Computed values

TiTcBe₄ in F4̄3m, no. 216 | DFT-r2SCAN | mean Bader charge (Ti): 1.34 e | mean Bader charge (Tc): -2.39 e